{"formula": "Nb2NiAl3", "sg": "P63/mmc", "xc": "r2SCAN", "formation energy per atom [eV/atom]": -0.58}
{"formula": "In2GaP3", "sg": "Cmc21", "xc": "PBEsol", "remark": "doubtful: two programs disagree under PBEsol", "formation energy per atom [eV/atom]": -0.25}
{"formula": "cubic CdRhNiHg", "sg": "F-43m, No. 216", "xc": "HSE06", "formation energy per atom [eV/atom]": -0.04}
{"formula": "monoclinic SrSnN2O8", "sg": "C2/m, No. 12", "xc": "r2SCAN", "formation energy per atom [eV/atom]": -0.90}